First-principles data

amorphous Si3N4 surface with 4.3 NH2 nm⁻² and 4.3 NH nm⁻², Mo(CO)6 adsorbed on a full inhibitor layer of butyltrihydroxysilane (bound by Si(nBu)(OH)3 + NH2* → SiC4H11O3* + NH3; 3.4 per nm²), less one molecule per cell,, 1.16 nm² cell
functional: optB88-vdW//r2SCAN+rVV10
remark: not checked against measurements; one patch of a glass that a learned potential made; the reference layer relaxed to a lower form; the slab has a lower form
adsorption energy of the intact molecule, negative when bound: -1.11 eV

clean Mo(110) surface, MoO2Cl2 adsorbed on a full inhibitor layer of pyrrole (bound by pyrrole → C4H4N* + ½ H2; 4.6 per nm²), 1.54 nm² cell
functional: rev-vdW-DF2//r2SCAN+rVV10
remark: not checked against measurements; the adsorbed precursor is ionized, so this holds only at about one per cell
adsorption energy of the intact molecule, negative when bound: -0.69 eV

clean Ru(0001) surface, phenylphosphonic acid adsorbed, 1.01 nm² cell
functional: RPBE//r2SCAN+rVV10
remark: not checked against measurements
adsorption energy of the intact molecule, negative when bound: -0.80 eV

amorphous SiO2 surface with an OH density of 4.1 nm⁻², Mo(CO)6 adsorbed on a full inhibitor layer of bis(dimethylamino)dimethylsilane (bound by SiMe2(NMe2)2 + H* → SiC4H12N* + C2H7N; 2.1 per nm²), 1.45 nm² cell
functional: rev-vdW-DF2//r2SCAN+rVV10
remark: not checked against measurements; one patch of a glass that a learned potential made; the slab has a lower form
adsorption energy of the intact molecule, negative when bound: -0.45 eV

non-crystalline Al2O3 with 7.2 OH nm⁻², on which O-H* + WCl5 → O-WCl4* + HCl has taken place, H2 adsorbed, 1.11 nm² cell
functional: HSE06-D3(BJ)//r2SCAN+rVV10
remark: not checked against measurements; one patch of a glass that a learned potential made; the precursor's own reaction is doubtful; the slab has a lower form
adsorption energy of the intact molecule, negative when bound: -0.01 eV

pristine (100) surface of TiN, bis(ethylcyclopentadienyl)ruthenium adsorbed on a full inhibitor layer of bis(dimethylamino)dimethylsilane (bound by SiMe2(NMe2)2 → SiC4H12N* + C2H6N*; 1.1 per nm²), less one molecule per cell,, 1.78 nm² cell
functional: r2SCAN+rVV10
remark: not checked against measurements
adsorption energy of the intact molecule, negative when bound: -1.13 eV

amorphous HfO2 with 6.7 OH per nm², pentakis(dimethylamido)tantalum adsorbed, 1.19 nm² cell
functional: r2SCAN+rVV10
remark: not checked against measurements; a lower, reacted state exists; one patch of a glass that a learned potential made
adsorption energy of the intact molecule, negative when bound: -1.35 eV

bare W(110), pentakis(dimethylamido)tantalum adsorbed on a full inhibitor layer of bis(dimethylamino)dimethylsilane (bound by SiMe2(NMe2)2 → SiC4H12N* + C2H6N*; 1.3 per nm²), less one molecule per cell,, 1.48 nm² cell
functional: rev-vdW-DF2//r2SCAN+rVV10
remark: not checked against measurements; its electronic state is in doubt
adsorption energy of the intact molecule, negative when bound: -1.04 eV